First-principles data

According to PBE0-D3(BJ)//ωB97X-D3(BJ), the gas-phase dissociative electron attachment e⁻ + InCl(OiPr) → In(OiPr) + Cl⁻ (remark: not checked against measurements) has a 0 K thermochemical threshold energy of -1.39 eV.
According to transition-state theory on r2SCAN+rVV10, the reaction Si-H* + SiH4 → Si-SiH3* + H2 on Si(100) (2×1) reconstructed surface with every dimer atom capped by one H (1.18 nm² cell, gas at 10 Pa) (remark: this method missed its lab check on sticking probabilities; with estimated vibrations) has a base-10 logarithm of the per-site net rate in s⁻¹ at 150 °C, assuming no competing reactions of -25.1, a base-10 logarithm of the per-site net rate in s⁻¹ at 250 °C, assuming no competing reactions of -19.9, a base-10 logarithm of the per-site net rate in s⁻¹ at 350 °C, assuming no competing reactions of -16.3 and a base-10 logarithm of the per-site net rate in s⁻¹ at 450 °C, assuming no competing reactions of -13.7.